First-principles data

Calculations on TiO2 (I41/amd) (keeping the HfO2 lattice) with GW (G0W0 from PBEsol) yield a computed minimum vertical band gap of 3.370 eV. Experimentally, unstrained TiO2 (anatase, I41/amd) has a smallest direct gap of 3.5 eV.
Calculations on HfWTi2O8 (Cmmm) with rSCAN (remark: doubtful: it includes the strain energy of another functional's geometry) yield a formation energy per atom of -3.1 eV atom⁻¹.
With PET-OMat-S (machine-learned potential), we obtain for NiFe4 (Fmmm) a shear modulus (VRH average) of 58.87 GPa, an E_VRH of 156.2 GPa, a Poisson's ratio (Hill) of 0.327, a polycrystalline P-wave velocity of 5.284 km/s, a transverse acoustic velocity v_T in polycrystalline form of 2.679 km/s and a Debye temperature from elastic constants of 397.0 K.
With MS2, we obtain for NbVO4 (P-4m2) (keeping the ScNbO4 lattice) a magnetic moment per atom of 0.3 μB/atom.